r²SCAN run on Ca2YLu3O8 (Cm) finished: volumetric mass density = 7.157 g/cc, average nearest-neighbour interatomic distance = 2.221 Å, a = 10.84 Å, cell length b = 3.257 Å, c = 10.81 Å, conventional unit cell angle β = 90.16 degrees
r²SCAN run on Rh6NiPt (Cmmm) finished: volumetric mass density = 13.26 g/cc, average nearest-neighbour interatomic distance = 2.651 Å, a = 5.363 Å, cell length b = 7.580 Å, c = 5.367 Å, average distance from Ni to its 12 nearest neighbors = 2.672 Å
LDA run on Sc4Ru7Ge6 (Im-3m), Bi_Ge, 1 of 12 replaced (remark: doubtful: it includes the strain energy of another functional's geometry) finished: ΔE_sub = 1.48 eV
r²SCAN run on NaMg2InSe4 (I-42m), (100) facet, 12.5 Å thick layer finished: valence band maximum below the vacuum level = 5.73 eV
PBEsol run on Ca4GaSb (P4/mmm), neutral Ga_Sb, 24-atom supercell, elemental reference states finished: defect formation enthalpy ΔHf = 2.23 eV
BEEF-vdW run on ordered In0.8Al0.2As (I-4), (100) facet, 9.5 Å thick layer finished: calculated energy gap = 0.83 eV
PBEsol run on ordered CsCuS0.5Se0.5 (Amm2), neutral Cu_S, 36-atom supercell, elemental reference states finished: defect formation enthalpy ΔHf = 4.79 eV
PBEsol run on K2IrBr6 (C2/m), (001) facet, 11.9 Å thick layer finished: density of states N(E) averaged over approximately EF ± 0.2 eV = 0.782 states/eV per atom, spin polarization near the Fermi level = -46.19 %, largest atomic spin magnetic moment = 0.499 μB
PBEsol+SOC run on MgVO3 (Cmcm), Mo_Mg, x_Mo = 25% finished: net spin magnetisation per cell = 6.003 μB, largest atomic spin magnetic moment = 1.915 μB, largest single-atom μ_orb (magnitude) = 0.028 μB
LDA run on TlHF2, (100) thin film, thickness: approx. 9 Å, indexing: ordered cell, substitution: Br for outermost F finished: valence band maximum below the vacuum level = 7.17 eV
r²SCAN run on Ag2CuAl2 (R-3m), neutral Al-on-Ag antisite, 35-atom cell, from the pure elements finished: defect formation enthalpy ΔHf = -0.17 eV
HSE06 run on YCu4Al2 (I4/mmm), (101) facet, 11.9 Å thick layer finished: work function Φ = 4.65 eV
HSE06 run on BaMg4In8 (C2/m), neutral H_i, 26-atom supercell, elemental reference states (remark: doubtful: it includes the strain energy of another functional's geometry) finished: defect formation enthalpy ΔHf = 0.32 eV
MACE-MPA-0 (machine-learned potential) run on InAu2SnBi (C2/m), (010) facet, 4.4 Å thick layer finished: surface formation energy = 0.38 J m⁻²
r²SCAN run on MoP2 (Cmc2_1) finished: density of states N(E) averaged over approximately EF ± 0.4 eV = 0.161 states/eV per atom
LDA run on CuNiO2 (I4122) (remark: doubtful: it includes the strain energy of another functional's geometry) finished: enthalpy of mixing ΔH_mix from the P42/mmc end members CuO and NiO = 9.094 meV per atom
LAK run on CsRbMgCrH6 (P3m1) finished: net magnetic moment μ = 0.20 Bohr magnetons per atom
PET-MAD-S 1.6 (machine-learned potential) run on Sc4AuSe3 (P2/c) finished: softest optical mode frequency at q = 0 (negative if unstable) = 30.26 cm⁻¹
r²SCAN run on BaSrPtSi (R3m), (11-20) facet, 4.3 Å thick layer finished: surface formation energy = 0.61 J m⁻²
r2SCAN+rVV10 run on Ga2Te5 (I4/m), Hg substituting for Ga, 1 in 16 finished: ΔE_sub = 1.40 eV
r²SCAN run on 2H-SiC, Au_Si, 1 of 36 replaced (remark: doubtful) finished: net spin magnetisation per cell = 3 μB
PBEsol run on Ta6Ni7 (R-3m) finished: incompressibility = 238 GPa
BLYP run on Pb7SnS6Se2 (P-1), neutral V_Pb (next to 3 S and 3 Se), 32-atom supercell, elemental reference states (remark: doubtful: it includes the strain energy of another functional's geometry) finished: defect formation enthalpy ΔHf = 1.61 eV
TM run on CoPTe (Pca2_1), (010) facet, 11.6 Å thick layer finished: valence band maximum below the vacuum level = 4.93 eV